PBEsol on HSE06 geometries predicts that a substitutional Mg impurity at the Si site (Mg_Si) in 4H-SiC (4H polytype, charge -1, spin 1/2, on the quasi-cubic site of Si, about Cs symmetry, nucleus: C with 4 Si at 1.87 to 1.90 Å, 6.4 Å from the atom with the most spin, mean of 2 alike) (remark: a mean over unlike nuclei or directions) has an isotropic ¹³C hyperfine coupling a of 2.07 MHz, an axial ¹³C hyperfine coupling b (A∥ = a + 2b) of 3.34 MHz and a net spin on the atom (in its Voronoi cell) of 0.029 electrons.
HSE06 gives a substitutional Al dopant complexed with a substitutional N dopant (Al_C–N_C) in diamond (C) (charge +1, spin 1/2, about Cs symmetry, nucleus: C with 4 C at 1.53 to 1.54 Å, 2.37 Å from the atom with the most spin, mean of 2 alike) (remark: probably depends on the cell's size) an isotropic ¹³C hyperfine coupling a of 7.42 MHz, an axial ¹³C hyperfine coupling b (A∥ = a + 2b) of 4.07 MHz, a net spin on the atom (in its Voronoi cell) of 0.026 electrons, a net s spin on the atom (in its PAW sphere) of 0.002 electrons and a net p spin on the atom (in its PAW sphere) of 0.019 electrons.